Calculated properties

A top In atom (originally bonded to 6 F) carrying 3 tfac (the surface has 3 F fewer; tfac = trifluoroacetylacetonate) on InF3(01-12) (1.17 nm² cell) was studied in r2SCAN+rVV10 (remark: a state may be metastable; crowded by its periodic images), where its atomic charge of In from Bader analysis equals 2.21 e, its summed ligand Bader charge equals -2.02 e, its outward displacement of the In atom equals 0.93 Å, its minimum In-surface bond length equals 2.09 Å and its CN of In to the surface (remaining bonds, excluding ligands) equals 3.